compound & symmetry & case & functional & remark & result \\
\hline
InGaAlP₃ & No. 9 & - & hybrid DFT (HSE06) & - & theoretical band gap 2.30 eV \\
Ag3SnSe3 & R-3 & neutral Ag-on-Sn antisite, 28-atom cell & OFR2 & - & density of states N(E) averaged over approximately EF ± 0.4 eV 0.242 states/eV per atom \\
SrAg₂Bi₂ & No. 129 & (100) face, 9.5 Å slab & hybrid DFT (HSE06) & - & density of states N(E) averaged over approximately EF ± 0.2 eV 0.339 states/eV per atom \\
FrK₂F₃ & No. 164 & Cl_F (next to 6 K), 3.7% Cl doping & hybrid DFT (HSE06) & - & theoretical largest energy gap near the Fermi level 6.497 eV; theoretical energy of the lowest unoccupied state relative to the highest occupied state 6.497 eV \\
HfPt₉Zn₂ & No. 123 & neutral Va_Pt (site 4 of 4), 24-site supercell & DFT (r2SCAN) & - & mean outward displacement of first-shell atoms from the defect site -0.034 Å; maximum host-atom displacement 0.083 Å \\
YFe₂BSi & No. 107 & (100) face, 7.4 Å slab & HISS & doubtful: it includes the strain energy of another functional's geometry & surface energy 1.71 J/m² \\
Zn₅IrPd₁₀ & No. 71 & - & DFT (PBEsol) & - & density of states N(E) averaged over approximately EF ± 0.4 eV 0.814 states/eV per atom \\
TiVO₄ & No. 44 & (010) face, 3.8 Å slab & DFT (PBEsol) & - & vacuum work function 4.64 eV \\
Ta₂NbIn₂Se₆ & No. 155 & (101̄1) face, 5.1 Å slab & hybrid DFT (HSE06) & - & vacuum work function 4.47 eV \\
Ir₂Cu₃Al₅ & No. 12 & neutral Va_Al (next to 5 Al, 4 Cu and 2 Ir), 30-site supercell & v2-sregTM & - & density of states N(E) averaged over approximately EF ± 0.4 eV 0.346 states/eV per atom \\
HgZn₂Te₃ & No. 6 & Ga_Zn (site 4 of 4), 1 in every 8 substituted & PET-MAD-S 1.6 (machine-learned potential) & - & substitutional energy 0.51 eV \\
Ta3WMo2 & Cmmm & (100) surface, 4.6 Å film & HSEsol+SOC & - & theoretical band gap 0.00 eV \\
YTaN₂O & No. 26 & (010) face, 10.9 Å slab & HISS & - & conduction band minimum below the vacuum level 2.48 eV \\
Sn₂GeSi₂ & No. 12 & In_Ge, 1 in every 6 substituted & DFT (PBEsol) & - & substitutional energy 0.68 eV \\
LaAuCu₄ & No. 216 & neutral Va_La, 24-atom cell, chemical potentials of the pure elements & DFT (r2SCAN) & doubtful & formation energy 3.44 eV \\
YbHg₃ & No. 194 & (0001) face, 9.9 Å slab & mBEEF & - & density of states N(E) averaged over approximately EF ± 0.2 eV 0.545 states/eV per atom \\